Computed values

zinc(II) oxide (ZnO), point defect S_O, charge +1, spin 1/2, about C1 symmetry, nucleus: Zn with 3 O at 1.93 to 1.94 Å and 1 S at 2.28 Å, 2.28 Å from the atom with the most spin, the lower in isotropic coupling's size of 2 such by HSE06 (remark: this charge is never the stable one; not fully relaxed; probably depends on the cell's size; sensitive to the k-mesh) → zinc-67 nuclear quadrupole coupling constant (NQCC) 25.2 MHz, electric field gradient asymmetry parameter 0.29, Voronoi spin population of the atom 0.027 electrons, s-projected spin magnetization within the atom's PAW sphere -0.005 electrons, spin-up minus spin-down p occupation in the atom's PAW sphere 0.005 electrons, d-projected spin magnetization within the atom's PAW sphere 0.026 electrons